We ran r²SCAN+rVV10 on La2CoInBi (space group P4/mmm) and found that its unscreened Drude plasma frequency ħω_p is 3.59 eV, its lowest principal unscreened plasma frequency is 3.22 eV, its lowest volume plasmon energy E$_p$ is 12.60 eV, its total solar absorptance of an opaque surface is 48 %, its daylight transmittance of a 10 nm film is 22 % and its width of the photon-energy range with hyperbolic dispersion is 0.00 eV. We ran r2SCAN on Sc$_3$Hf$_5$P$_8$ (space group #166) and found that its unscreened Drude plasma frequency ħω_p is 5.23 eV, its lowest principal unscreened plasma frequency is 5.11 eV, its lowest volume plasmon energy E$_p$ is 19.05 eV, its total solar absorptance of an opaque surface is 47 %, its daylight transmittance of a 10 nm film is 45 % and its width of the photon-energy range with hyperbolic dispersion is 0.00 eV. We ran r2SCAN on Pt$_2$AgIn (space group #65) and found that its unscreened Drude plasma frequency ħω_p is 6.13 eV, its lowest principal unscreened plasma frequency is 4.76 eV, its −ε$_1$/ε$_2$ at 633 nm is 0.30, its total solar absorptance of an opaque surface is 38 %, its daylight transmittance of a 10 nm film is 26 % and its width of the photon-energy range with hyperbolic dispersion is 0.00 eV. We ran r2SCAN on Ba$_2$AlGe$_2$ (space group #72) and found that its unscreened Drude plasma frequency ħω_p is 2.72 eV, its lowest principal unscreened plasma frequency is 1.39 eV, its lowest volume plasmon energy E$_p$ is 9.31 eV, its total solar absorptance of an opaque surface is 60 %, its daylight transmittance of a 10 nm film is 38 % and its width of the photon-energy range with hyperbolic dispersion is 0.19 eV. When BaCaGa$_3$ (space group #63) is calculated with r2SCAN, the unscreened Drude plasma frequency ħω_p is 2.66 eV, the lowest principal unscreened plasma frequency is 1.93 eV, the lowest volume plasmon energy E$_p$ is 10.74 eV, the −ε$_1$/ε$_2$ at 633 nm is 0.06, the total solar absorptance of an opaque surface is 52 % and the daylight transmittance of a 10 nm film is 37 %. When ScMgPd$_4$Sn$_2$ (space group #166) is calculated with r2SCAN, the unscreened Drude plasma frequency ħω_p is 5.46 eV, the lowest principal unscreened plasma frequency is 5.30 eV, the lowest volume plasmon energy E$_p$ is 13.16 eV, the total solar absorptance of an opaque surface is 43 %, the daylight transmittance of a 10 nm film is 34 % and the width of the photon-energy range with hyperbolic dispersion is 0.00 eV. When LaCuSi$_2$ (space group #63) is calculated with r2SCAN, the unscreened Drude plasma frequency ħω_p is 3.67 eV, the lowest principal unscreened plasma frequency is 3.40 eV, the lowest volume plasmon energy E$_p$ is 14.70 eV, the −ε$_1$/ε$_2$ at 633 nm is 0.00, the total solar absorptance of an opaque surface is 43 % and the daylight transmittance of a 10 nm film is 24 %. When LaFeNi$_2$ (space group #194) is calculated with r2SCAN, the unscreened Drude plasma frequency ħω_p is 2.49 eV, the lowest principal unscreened plasma frequency is 1.37 eV, the lowest volume plasmon energy E$_p$ is 8.77 eV, the total solar absorptance of an opaque surface is 42 %, the daylight transmittance of a 10 nm film is 20 % and the width of the photon-energy range with hyperbolic dispersion is 0.00 eV. We ran r2SCAN on CaBi$_3$O$_6$ (space group #148) and found that its unscreened Drude plasma frequency ħω_p is 2.69 eV, its lowest principal unscreened plasma frequency is 1.04 eV, its lowest volume plasmon energy E$_p$ is 1.72 eV, its width of the transparent window on the high-energy side of the plasmon is 0.13 eV, its total solar absorptance of an opaque surface is 74 % and its daylight transmittance of a 10 nm film is 83 %. We ran r2SCAN on Na$_2$HgIn$_3$ (space group #25) and found that its unscreened Drude plasma frequency ħω_p is 5.46 eV, its lowest principal unscreened plasma frequency is 3.61 eV, its lowest volume plasmon energy E$_p$ is 4.22 eV, its width of the transparent window on the high-energy side of the plasmon is 0.00 eV, its −ε$_1$/ε$_2$ at 633 nm is 0.66 and its total solar absorptance of an opaque surface is 27 %. We ran r2SCAN on La$_2$PdZn (space group #11) and found that its unscreened Drude plasma frequency ħω_p is 2.90 eV, its lowest principal unscreened plasma frequency is 2.61 eV, its lowest volume plasmon energy E$_p$ is 11.60 eV, its −ε$_1$/ε$_2$ at 633 nm is 0.57, its total solar absorptance of an opaque surface is 39 % and its daylight transmittance of a 10 nm film is 39 %. When Nb$_2$AuAl (space group #139) is calculated with r2SCAN, the unscreened Drude plasma frequency ħω_p is 5.23 eV, the lowest principal unscreened plasma frequency is 4.24 eV, the total solar absorptance of an opaque surface is 42 %, the daylight transmittance of a 10 nm film is 17 % and the average interband ε₂ between 800 and 2500 nm is 23.